Calculated properties

Crystal & System & Method & Remark & Result \\
\hline
reaction Ru(acac)* → Ru* + acac* on Ru(0001) & acac: acetylacetonate & harmonic transition-state theory on RPBE//rev-vdW-DF2 & - & log10 of the forward rate constant in s⁻¹ (200 °C) -2.6; log10 of the forward rate constant in s⁻¹ (300 °C) -0.1; log10 of the forward rate constant in s⁻¹ (400 °C) 1.7; log10 of the backward rate constant in s⁻¹ (300 °C, per site at unit coverages) 7.8 \\
reaction CO* → C* + O* on Ni-terminated δ-Ni2Si(100) (axes b < a < c) & - & harmonic transition-state theory on RPBE//rev-vdW-DF2 & the surface itself rearranges; a much lower path may exist & log10 of the forward rate constant in s⁻¹ (200 °C) -17.1; log10 of the forward rate constant in s⁻¹ (300 °C) -12.1; log10 of the forward rate constant in s⁻¹ (400 °C) -8.7; log10 of the backward rate constant in s⁻¹ (300 °C, per site at unit coverages) 3.2; log10 of the reaction probability per collision from the gas (300 °C) -15.0 \\
the reaction CH3OH* + F* → CH3O* + HF* on Mo(111) & - & harmonic transition-state theory on r2SCAN+rVV10//rev-vdW-DF2 & the same calculation in rev-vdW-DF2 missed its lab check on barriers; a lower minimum lies just before the saddle & log10 of the forward rate constant in s⁻¹ (200 °C, per site at unit coverages) 9.7; log10 of the forward rate constant in s⁻¹ (300 °C, per site at unit coverages) 10.2; log10 of the forward rate constant in s⁻¹ (400 °C, per site at unit coverages) 10.5 \\
reaction Ti(CH3CH(CH3)O)3* → Ti(CH3CH(CH3)O)2* + CH3CH(CH3)O* on Al-terminated γ-TiAl(110) & - & harmonic transition-state theory on RPBE//rev-vdW-DF2 & may include the slab's own magnetism; the program warned about an electronic state & log10 of the forward rate constant in s⁻¹ (200 °C) 2.3; log10 of the forward rate constant in s⁻¹ (300 °C) 4.0; log10 of the forward rate constant in s⁻¹ (400 °C) 5.2; log10 of the backward rate constant in s⁻¹ (300 °C, per site at unit coverages) 8.2 \\
reaction vtms* → Si(CH3)2(CHCH2)* + CH3* on Al-terminated θ-CuAl2(001) & vtms: vinyltrimethylsilane, SiC5H12 & harmonic transition-state theory on RPBE//rev-vdW-DF2 & - & log10 of the forward rate constant in s⁻¹ (200 °C) -5.6; log10 of the forward rate constant in s⁻¹ (300 °C) -2.4; log10 of the forward rate constant in s⁻¹ (400 °C) -0.2; log10 of the backward rate constant in s⁻¹ (300 °C, per site at unit coverages) -1.1; log10 of the reaction probability per collision from the gas (300 °C) -16.2 \\
elementary step NiCl* → Ni* + Cl* on the (110) surface of NiAl with mixed Al/Ni termination & - & harmonic transition-state theory on RPBE//rev-vdW-DF2 & - & log10 of the forward rate constant in s⁻¹ (200 °C) 7.4; log10 of the forward rate constant in s⁻¹ (300 °C) 8.3; log10 of the forward rate constant in s⁻¹ (400 °C) 9.0; log10 of the backward rate constant in s⁻¹ (300 °C, per site at unit coverages) 12.7 \\
splitting of surface-bound SiHCl into surface-bound SiCl and one hydrogen adatom on the molybdenum/silicon-terminated (110) face of tetragonal MoSi2 & - & harmonic transition-state theory on r2SCAN+rVV10//rev-vdW-DF2 & the same calculation in rev-vdW-DF2 missed its lab check on barriers; the path may rise further; the barrier may be far too high, as the path may not begin at the reactant's lowest pose; only an estimate, as no saddle converged & log10 of the forward rate constant in s⁻¹ (200 °C) 6.8; log10 of the forward rate constant in s⁻¹ (300 °C) 8.0; log10 of the forward rate constant in s⁻¹ (400 °C) 8.8; log10 of the backward rate constant in s⁻¹ (300 °C, per site at unit coverages) 8.0 \\
dissociation step *CH2N(CH2)CH2C(CH2)O → *CH2C(CH2)O + *CH2NCH2 on the (111) facet of Cu & - & harmonic transition-state theory on optB88-vdW//rev-vdW-DF2 & the same calculation in rev-vdW-DF2 missed its lab check on barriers & log10 of the forward rate constant in s⁻¹ (200 °C) 4.0; log10 of the forward rate constant in s⁻¹ (300 °C) 5.6; log10 of the forward rate constant in s⁻¹ (400 °C) 6.8; log10 of the backward rate constant in s⁻¹ (300 °C, per site at unit coverages) 4.5 \\
CF2O* dissociation to CFO* + F* at the (211) surface of iridium & - & harmonic transition-state theory on RPBE//rev-vdW-DF2 & - & log10 of the forward rate constant in s⁻¹ (200 °C) 8.8; log10 of the forward rate constant in s⁻¹ (300 °C) 9.5; log10 of the forward rate constant in s⁻¹ (400 °C) 10.0; log10 of the backward rate constant in s⁻¹ (300 °C, per site at unit coverages) -0.6; log10 of the reaction probability per collision from the gas (300 °C) -3.9 \\
the reaction Al(CH3CH(CH2)CH3)3F* → Al(CH3CH(CH2)CH3)3* + F* on Al-terminated RuAl(100) & - & harmonic transition-state theory on r2SCAN+rVV10//rev-vdW-DF2 & the same calculation in rev-vdW-DF2 missed its lab check on barriers; only an estimate, as no saddle converged & log10 of the forward rate constant in s⁻¹ (200 °C) -7.1; log10 of the forward rate constant in s⁻¹ (300 °C) -3.4; log10 of the forward rate constant in s⁻¹ (400 °C) -0.8; log10 of the backward rate constant in s⁻¹ (300 °C, per site at unit coverages) 2.4 \\
AlHI2* → AlI2* + H* on the Al-terminated Al3Ti(110) surface & - & harmonic transition-state theory on r2SCAN+rVV10//rev-vdW-DF2 & the same calculation in rev-vdW-DF2 missed its lab check on barriers & log10 of the forward rate constant in s⁻¹ (200 °C) 9.1; log10 of the forward rate constant in s⁻¹ (300 °C) 9.9; log10 of the forward rate constant in s⁻¹ (400 °C) 10.5; log10 of the backward rate constant in s⁻¹ (300 °C, per site at unit coverages) 10.0; log10 of the reaction probability per collision from the gas (300 °C) 0.0 \\
reaction CO* → C* + O* on Ru/Si-terminated CsCl-type RuSi(110) & - & harmonic transition-state theory on optB88-vdW//rev-vdW-DF2 & the same calculation in rev-vdW-DF2 missed its lab check on barriers; a much lower path may exist & log10 of the forward rate constant in s⁻¹ (200 °C) -16.9; log10 of the forward rate constant in s⁻¹ (300 °C) -11.9; log10 of the forward rate constant in s⁻¹ (400 °C) -8.3; log10 of the backward rate constant in s⁻¹ (300 °C, per site at unit coverages) -2.5; log10 of the reaction probability per collision from the gas (300 °C) -13.1 \\